Computed values

SOGGA run on B₂S₂O₉ (C2, No. 5), freestanding sheet, 1-layer finished: conduction band minimum below the vacuum level = 2.07 eV
r²SCAN run on Hf2Ti7MnNb2N12 (Cm), close pair finished: D(E) averaged from about 0.4 eV below to about 0.4 eV above E_F = 0.390 states/eV per atom, degree of spin polarisation around E_F = -1.38 %, total magnetic moment per cell = 8.544 μB, largest local magnetic moment (spin contribution) = 3.965 μB
GGA-PBEsol run on monoclinic zinc diarsenide, lead replacing zinc (Pb_Zn) (site 2 of 2), 1 in every 8 substituted finished: substitutional energy = 1.47 eV
DFT-LDA run on KCN (potassium cyanide) (Cc, No. 9), (010) surface plane, 4.4 Å thick layer (remark: doubtful: it includes the strain energy of another functional's geometry) finished: surface energy per unit area = 0.25 J m⁻²
HISS run on Ag₂FeLa₅ (Pbam, No. 55), (100) surface plane, 9.1 Å thick layer finished: work function Φ = 2.78 eV
HSE run on SnAu₂Ba (P6₃/mmc, No. 194), germanium replacing tin (Ge_Sn), 1 in every 8 substituted finished: D(E) averaged from about 0.4 eV below to about 0.4 eV above E_F = 0.382 states/eV per atom
HSE run on Na₂CsH₂F (Immm, No. 71), neutral vacant hydrogen site (Vac_H), 30-atom cell, chemical potentials of the pure elements (remark: doubtful: it includes the strain energy of another functional's geometry) finished: formation energy = 1.10 eV
r²SCAN run on CuAu₄ (I4/mmm, No. 139), (101) surface plane, 11.3 Å thick layer finished: surface energy per unit area = 1.18 J m⁻² [experimental value: Cu0.2Au0.8 (alloy): mean surface energy = 1.14 J/m² (1123 K)]